Simulation summary

Q: What does GGA-PBEsol give for β-silicon nitride (space group P6₃/m, No. 176) (starting from the P63 structure)?
A: The total-energy difference E − E_P31c is -0.28 meV atom⁻¹.